Computed values

ωB97M-V//ωB97X-D3(BJ) gives the gas-phase dissociative ionization e⁻ + Mo(NtBu)2Me2 → Mo(NtBu)Me2 + NtBu⁺ (rearranged) + 2 e⁻ (remark: not checked against measurements; the double hybrid and the other functionals disagree) a 0 K thermochemical limit for the reaction of 10.93 eV.
RPBE predicts that the O interstitial solute at the 22° (10 9̄ 1̄ 7)/(5 1̄1 6 7) asymmetric GB in hcp-Ru (136 sites prescreened with a machine-learned potential, this one at rank 3 from the most stable, 0.84 solute atoms per square nanometre) (remark: not checked against measurements; the solute changed the boundary's structure) has a solute energy relative to that at its most favourable site in bulk Ru (negative values indicate a segregation tendency) of -2.21 eV.
PBEsol on HSE06 geometries gives Sb on the N site in β-Si₃N₄ (charge -3, spin 1/2, on the N site with 3 Si at a mean 1.74 Å, about C1 symmetry, nucleus: Sb with 3 Si at 2.39 to 2.69 Å, part of the defect and with the most spin) (remark: this charge is never the stable one) a ¹²¹Sb nuclear quadrupole coupling constant of 317 MHz and a spin density integrated over the atom's Voronoi cell of 0.224 electrons.
optB88-vdW//rev-vdW-DF2 predicts that the reaction Zr(CH2)* → Zr* + CH2* on Si-terminated ZrSi2(021) (axes c < a < b) (remark: the same calculation in rev-vdW-DF2 missed its lab check) has an E_a from the adsorbed reactant of 0.79 eV.
r2SCAN-D4/SMD//B3LYP-D4 with no outer waters and a literature proton hydration energy predicts that the aqueous equilibrium [Mn(OH)2(H2O)3] ⇌ [Mn(OH)3(H2O)]⁻ + H2O + H⁺ (remark: the same calculation in ωB97M-V/SMD missed its lab check; the method's mean absolute error on like measurements is 4.0 log units) has an acid dissociation exponent at 25 °C of 13.2.
r2SCAN+rVV10 predicts that the etch step *WI + *I → WI2(g) (the W is an adatom, and takes I from the terrace) on W(110) bearing 3.5 terrace I per nm² (A = 1.13 nm² per surface cell) (remark: not checked against measurements; another form of the site takes a further ligand with no barrier; the open-shell product is less sure) has an energy of reaction with the products at infinite separation of 7.32 eV.
HSE06 + Boltzmann transport with a constant mean free path gives Ti₅Ge₃ in P6₃/mcm (structure optimized with r2SCAN) (remark: the same calculation in r2SCAN missed its lab check; a component's sign depends on the scattering that is assumed) an ordinary low-field Hall coefficient R_H for B ∥ a at 295 K (negative for electrons) of 2.22 ×10⁻¹⁰ m³/C, an ordinary weak-field Hall coefficient at 295 K with the field along the c axis (negative for electron-like carriers) of 11.7 ×10⁻¹⁰ m³/C and a directionally averaged low-field Hall coefficient R_0 at T = 295 K of 5.37 ×10⁻¹⁰ m³/C.
LAK on r2SCAN geometries gives an O atom (bonded to 1 In and 2 Ga at 1.83 to 2.23 Å) in low-density amorphous InGaZnO₄ (5.53 g/cm³) (quenched sample no. 8, free of defects) (remark: such values missed their lab check; a learned potential made the glass) a ¹⁷O C_Q of 5.20 MHz.
r2SCAN+rVV10 predicts that zinc blende GaN with O on 6.25% of the anion sites and compensating vacancies on 2.08% of the cation sites (Ga₄₇N₄₅O₃ supercell, zero stress) (remark: not checked against measurements) has a ΔE relative to wurtzite of 16.0 meV per formula unit.
scalar-relativistic Hartree-Fock predicts that a free pair of neutral technetium and ruthenium atoms (lowest electronic state found, relative to the separated-atom limit) (remark: not checked against measurements) has a pair potential V(r) at r = 0.3 Å of 11142.1 eV, a pair potential V(r) at r = 0.35 Å of 7647.8 eV, a pair potential V(r) at r = 0.4 Å of 5327.5 eV, a pair potential V(r) at r = 0.45 Å of 3752.4 eV, a pair potential V(r) at r = 0.5 Å of 2731.2 eV and a pair potential V(r) at r = 0.6 Å of 1554.8 eV.
r²SCAN gives an O atom (of a hydroxyl; neighbours Zn at 2.06 Å (which has 4 O), Zn at 2.07 Å (4 O), Zn at 2.09 Å (4 O); H at 0.970 Å; 0.97 Å from the defect) at interstitial H (charge +1; as a hydroxyl; nearest metals Zn at 2.4 Å, Zn at 2.5 Å, Zn at 2.5 Å, Zn at 2.6 Å and Zn at 2.7 Å) in amorphous In-Zn oxide (In:Zn = 1:5) (remark: such values missed their lab check; a learned potential made the glass; includes a lasting rearrangement of the glass) a ¹⁷O C_Q of -6.28 MHz and an electric field gradient asymmetry parameter of 0.44.
PBE0-D3(BJ)//ωB97X-D3(BJ) gives the gas-phase dissociative ionization e⁻ + pyrrolidine → NC4H8⁺ (rearranged) + H + 2 e⁻ a 0 K thermochemical limit for the reaction of 8.96 eV.
dielectric-dependent range-separated hybrid r2SCAN gives substitutional B on the S site in freestanding 1T-SnS₂ monolayer (remark: the same atoms are lower as another defect; such values missed their lab check) a transition level ε(2+/+) measured from the VBM of 0.96 eV, a transition level ε(2+/+) measured down from the CBM of 2.63 eV, a (+2/+1) transition level referenced to vacuum of -7.07 eV, a transition level ε(+/-) measured from the VBM of 2.08 eV, a transition level ε(+/-) measured down from the CBM of 1.50 eV and a (+1/-1) transition level referenced to vacuum of -5.95 eV.
LAK on r2SCAN geometries predicts that a Zn atom (neighbours O at 1.89, 1.90, 1.97 and 2.08 Å; nearest metal Ga at 2.80 Å; 2.67 Å from the defect) at interstitial H (charge 0; as H on metal; nearest metals Zn at 1.9 Å, Zn at 2.5 Å, Ga at 2.5 Å, Zn at 2.7 Å and Ga at 3.0 Å) in amorphous indium gallium zinc oxide with an atomic ratio of In:Ga:Zn = 1:3:2 (remark: a learned potential made the glass; the structure isn't a minimum in HSE06; the isotropic part lacks core polarization; this form is never the stable one in HSE06) has a ⁶⁷Zn isotropic hf coupling of -6.5 MHz, a principal ⁶⁷Zn hyperfine coupling constant of smallest magnitude of -6.0 MHz, a principal ⁶⁷Zn hyperfine coupling constant of intermediate magnitude of -6.0 MHz and a principal ⁶⁷Zn hyperfine coupling constant of largest magnitude of -7.4 MHz.
r²SCAN gives an O atom (bonded to 2 In and 1 Ga; 3.27 Å from the defect) at an O vacancy (charge 0; the missing O was bonded to 3 In and 1 Ga; nearest metals In at 1.7 Å, Ga at 1.7 Å, In at 2.6 Å, In at 2.8 Å and In at 3.5 Å) in amorphous In-Ga-Zn oxide (In:Ga:Zn = 3:1:1) (remark: such values missed their lab check; a learned potential made the glass) a ¹⁷O C_Q of 5.68 MHz and an electric field gradient asymmetry parameter of 0.68.
r2SCAN+rVV10 predicts that polar orthorhombic (Pca21) ZrO2 with Ca on 9.38% of the cation sites and compensating vacancies on 4.69% of the O sites (stress-free, one quasi-random Zr29Ca3O61 cell, single domain, axis 1 the long one and 3 along the polarization as counted from fluorite) (remark: not checked against measurements; the polar phase is strongly distorted) has an elastic stiffness coefficient c11 (Voigt notation) of 320 GPa, an elastic stiffness coefficient c22 (Voigt notation) of 358 GPa, an elastic stiffness coefficient c33 (Voigt notation) of 364 GPa, an elastic stiffness coefficient c23 (Voigt notation) of 126 GPa, an elastic stiffness coefficient c13 (Voigt notation) of 105 GPa and an elastic stiffness coefficient c12 (Voigt notation) of 124 GPa.
PBE0-D3(BJ) gives the gas-phase reaction TiCp2Et2 → TiCp2Et + Et a R(Ti-C_LG) in the reactant, LG = leaving group of 2.168 Å, a total Wiberg-Mayer bond order to the leaving ligand of 0.78, a k_rel (relaxed force constant) of the bond undergoing dissociation of 141 N/m, a net charge on the dissociating ligand in the undissociated reactant from Bader analysis of -0.46 e and a non-ZPE-corrected dissociation energy to fragments in their unrelaxed geometries of 230 kJ mol⁻¹.
HSE06 on r2SCAN+rVV10 geometries predicts that wurtzite AlN with 33.3% Dy on the cation sublattice (zero external stress, random alloy modelled by one Al₃₂Dy₁₆N₄₈ SQS) (remark: this method missed its lab check; 4f levels left out) has a calculated energy band gap (counting any defect levels) of 3.86 eV.
r²SCAN predicts that Mo on Al's site in CuAu-ordered GaAlAs2 in P-4m2 (an ordered alloy) (remark: this charge state isn't settled) has a Bader charge of the Mo atom in charge state 0 of 0.83 e.
rev-vdW-DF2//r2SCAN+rVV10 predicts that SiMe3(NHSiMe3) adsorbed on hydroxylated wurtzite ZnO(10-10), with 3.0 terminal OH, 3.0 bridging OH and 3.0 H2O per nm² (adsorbed as the whole molecule, 0.75 per square nanometre) (remark: not checked against measurements) has an electronic adsorption energy ΔE_ads, exothermic negative of -0.84 eV.
RPBE + dilute-defect thermodynamics gives PdSi in Pnma (Pd-rich by 0.2 at.%) (remark: the same calculation in r2SCAN missed its lab check on diffusion in compounds) a total effective barrier to diffusion via V_Si in the a direction at 300 °C, formation and migration included of 1.02 eV and a Q_eff (E_f + E_m) for diffusion via Pd interstitials, ∥ a, 300 °C of 2.57 eV.
HSE predicts that Ge on the N site in wurtzite GaN (charge 0, spin 1/2, about C1 symmetry, nucleus: Ga with 3 N at 1.95 Å and 1 Ge at 2.24 Å, 2.24 Å from the atom with the most spin) (remark: the isotropic part lacks core polarization) has a ⁶⁹Ga A-tensor eigenvalue of least magnitude of -64.5 MHz, a gallium-69 hyperfine parameter along the principal axis of second-strongest coupling of -66.7 MHz and a ⁶⁹Ga principal hyperfine coupling constant (largest in magnitude) of -71.5 MHz.
HISS predicts that Cr on the Ga site in zinc-blende GaAs in F4̄3m (total spin moment of 3 μB in the 0 charge state and 4 μB in the -1 charge state) has a configuration coordinate displacement ΔQ for the 0/-1 transition of 2.52 amu^½ Å and a maximum ionic displacement between the 0 and -1 charge states of 0.12 Å.
r2SCAN with HSE06 band edges gives a Ta substitutional in diamond-cubic Ge in Fd3̄m (optimal growth conditions for doping, Ta at -0.67 eV and Ge at 0 eV on a chemical-potential scale where the pure elements are 0) (remark: an unsure finite-size correction; not checked against measurements) a defect formation energy of the -1 charge state for E_F at the valence band edge of 4.02 eV, a defect formation energy of the -2 charge state for E_F at the valence band edge of 5.71 eV and a defect formation enthalpy with the Fermi energy at midgap of 3.64 eV.